DFT results

SiSTe (space group P21/c) by HSE06+D3(BJ) => reciprocal of the direction-averaged inverse hole effective mass 1.155 m_0
Cd3Se2Te4Zn3 (space group #8) by HSE06 => computed VBM–CBM gap 1.21 eV
Br3ClPt (space group #9) by B1WC => computed Eg^dir 2.171 eV
AlBaInTe4 (space group #125) by r2SCAN => lattice constant a 8.709 Å, c-axis length 7.056 Å, theoretical density 4.899 g/cm^3, nearest-neighbor distance averaged over all atoms 2.815 Å
Mo2S5SeTa (space group #156) by r2SCAN+D3(BJ) => frequency of the lowest Γ-point optical mode (negative values denote imaginary frequencies) 22.63 cm⁻¹
TiSn2Se6 (space group C2/m) by HSE06 => computed Eg^dir 0.907 eV
AuRhVW (space group #47) by HSE06 (remark: without LO-TO splitting) => highest Γ-point phonon frequency 241 cm⁻¹
RbIF6 (space group R-3m) by HSE06 => computed Eg^dir 5.272 eV